When solid Ti(C13H21)Cl3 (C13H21 has SMILES CCCC[c-]1c(C)c(C)c(C)c1C) (molecular solid, Pbca (No. 61), 8 formula units per unit cell) is calculated with r²SCAN-D4//rev-vdW-DF2 (remark: the same calculation in rev-vdW-DF2 missed its lab check on differences between like compounds), the sublimation energy at 0 K without ZPE is 113.4 kJ/mol, the latent heat of sublimation at 298 K, estimated by subtracting 2RT from the static energy is 108.4 kJ/mol and the D4 vdW part of the vibrationless sublimation energy is 65.0 kJ/mol. We ran hybrid DFT (HSE06) on a substitutional P impurity at the O site in MgO (charge 0, spin 1/2, about D3d symmetry, nucleus: Mg with 5 O at 1.95 to 2.18 Å and 1 P at 2.31 Å, 2.31 Å from the atom with the most spin, mean of 6 alike) (remark: the isotropic part lacks core polarization) and found that its ²⁵Mg Fermi contact term a_iso is -4.09 MHz and its dipolar hyperfine constant b(²⁵Mg) with A∥ = a + 2b is -0.96 MHz. When an O atom (bonded to 3 In and 1 Ga at 1.86 to 2.32 Å) in In-Ga-O in the amorphous phase (In:Ga at. ratio 1:1) (defect-free, melt-quenched sample 1) is calculated with r²SCAN with semicore states (remark: such values missed their lab check; a learned potential made the glass), the nuclear quadrupole coupling constant C_Q of ¹⁷O is -2.74 MHz. When the decomposition of chemisorbed or physisorbed Ti(CH3) to surface-bound Ti(CH2) and H on N/Ti-terminated TiN(100) is calculated with r²SCAN+rVV10//rev-vdW-DF2 (remark: this method puts whole depositions too far uphill), the ΔE_rxn (species adsorbed separately) is 0.82 eV. We ran HSE06 at r²SCAN's lattice on a substitutional La impurity at the Hf site next to a H interstitial defect in ordered Hf0.5Zr0.5O2 in Pc (polar orthorhombic phase, Hf and Zr in alternate (001) planes, charge 0, C1 symmetry, local vibrational mode: the 2nd highest of 2, a bend or wag of H across its bond to O) and found that its harmonic wavenumber is 976 1/cm. We ran ωB97M-V/SMD//B3LYP-D4 on the aqueous cleavage of the Si-O bond of Si(OSiH3)F2-OSiH3 (a cluster model of SiO2) by HF (3 further explicit waters, etchant at 1 mol/L, an alternative to the lowest path found, associative path) (remark: this method missed its lab check) and found that its maximum Gibbs energy rise from the reactants or any minimum to a later transition state at 25 °C is 52.9 kJ/mol. We ran rev-vdW-DF2 on MoCp adsorbed on Si-terminated hexagonal MoSi2(10-11) and found that its d(Mo_ads–Si_surf), shortest is 2.44 angstrom, its minimum Mo-Mo bond length between adsorbate and surface is 2.73 angstrom, its maximum Mo-C bond length within the adsorbate is 2.37 angstrom and its intramolecular C–C bond length of the adsorbed species is 1.43 angstrom. When the oxidation of the Ge–Ge bond in the Ge model cluster GeF3-GeH3 by aqueous H2O2 (stepwise oxidation mechanism, 3 additional explicit waters, etchant concentration 1 mol/L) is calculated with PBE0-D3(BJ)/SMD//B3LYP-D4 (remark: this method missed its lab check; the change with temperature is unreliable; B3LYP-D4 and ωB97M-V disagree, so the saddle may be misplaced; ωB97M-V's barriers for Ge and SiGe are far above those from measured etch rates), the per-bond log10 TST rate (rate in s⁻¹) for 1 M etchant at T = 80 °C is -0.8. We ran hybrid DFT (HSE06) on a C interstitial defect next to a N interstitial defect in Si (charge 0, spin 1/2, about Cs symmetry, nucleus: Si with 1 C at 1.79 Å and 3 Si at 2.33 to 2.39 Å, 1.79 Å from the atom with the most spin) (remark: the isotropic part lacks core polarization) and found that its ²⁹Si principal hyperfine coupling constant (smallest in magnitude) is 30.0 MHz, its median-magnitude eigenvalue of A(²⁹Si) is 30.6 MHz and its largest-magnitude principal component of A(²⁹Si) is 33.1 MHz. We ran transition-state theory with Eckart tunneling on ωB97M-V//ωB97X-D3(BJ) on Ru(dmbd)(CO)2(g) + HCl(g) → RuH(dmbd)Cl(CO)2(g) (oxidative addition) (dmbd: 2,3-dimethylbutadiene) (remark: this method missed its lab check on rates; part of the path wasn't followed, so the barrier may be higher; one step's saddle wasn't found in DFT; overstated, as the saddle lies below the reactants; may be far slower at low pressure) and found that its high-pressure-limit log₁₀(reaction efficiency per collision) at 100 °C is -0.7, its high-pressure-limit log₁₀(reaction efficiency per collision) at 200 °C is -1.4, its high-pressure-limit log₁₀(reaction efficiency per collision) at 300 °C is -1.9 and its high-pressure-limit log₁₀(reaction efficiency per collision) at 400 °C is -2.2. When the band of the O-H stretch of hydrogen-bonded OH bonded to three Zn (4 modes per cell) on hydroxylated wurtzite ZnO(10-10) surface with 3.0 terminal OH, 3.0 bridging OH and 3.0 adsorbed H2O per nm² (1.3 nm² surface cell) is calculated with r²SCAN+rVV10, the average length of the stretching bonds is 0.997 angstrom, the Cartesian force constant of the bonded pair projected onto the bond axis is 35.0 eV/Å² and the hydrogen-bonded H···O separation is 1.77 angstrom. We ran DFT (r2SCAN) on C on Al's site in α-Al2O3 in R-3c (charge +3, C1 but nearly C3 symmetry, local vibrational mode: the 2nd highest of 3) (remark: its lab check passed, but had no case like this) and found that its harmonic wavenumber is 1383 1/cm, its harmonic LVM frequency (defect carbon as ¹³C instead of ¹²C) is 1343 1/cm and its ω_harm (¹⁶O→¹⁸O, one O at 1.30 Å from defect C) is 1373 1/cm. We ran transition-state theory on optB88-vdW//r²SCAN+rVV10 on HfCl4 adsorbed on a full inhibitor layer of 1-hexyne (bound by BuCCH → C6H9* + ½ H2; 6.1 per nm²) on bare Cu(111) slab (surface cell area 1.48 nm²) (remark: not checked against measurements; with estimated vibrations) and found that its log10 of the rate coefficient for molecular desorption in s⁻¹ at 150 °C is 12.7. When the gas-phase conversion of TaF5 to TaF4I via protonolysis by HI with release of HF is calculated with PW6B95-D3(BJ)//ωB97X-D3(BJ) (remark: the same calculation in ωB97M-V missed its lab check on transition metals' reaction enthalpies), the ΔHr(T = 298 K) is 43.9 kJ/mol. We ran ωB97M-V without VV10//ωB97X-D3(BJ) on gaseous GaCl2(StBu) (name: (tert-butanethiolato)dichlorogallium) and found that its dipole moment is 3.38 D. We ran binary-encounter-Bethe (BEB) theory on Hartree-Fock orbitals with an ωB97M-V threshold on gaseous GaCl2(Me-amd) (name: dichloro(N,N'-dimethylacetamidinato)gallium) (remark: not checked against measurements) and found that its maximum total EI cross section is 21.8 Å² and its E(σ_max) for electron-impact ionization is 77 eV.